Simulation summary

Ba2Zn7F18 (P-1) was studied in r2SCAN, where its elastic constant (C44) equals 34.1 GPa, its elastic constant (C55) equals 33.0 GPa, its elastic constant (C66) equals 33.4 GPa, its elastic constant (C14) equals 2.1 GPa, its elastic constant (C15) equals -9.1 GPa and its elastic constant (C16) equals 1.3 GPa. Within r2SCAN, Y3CuZn2 (Cmmm) is found to have a states at the Fermi level per eV per atom of its element (Y 4d) of 1.07, a states at the Fermi level per eV per atom of its element (Cu 3d) of 0.10 and a states at the Fermi level per eV per atom of its element (Zn 3d) of 0.017.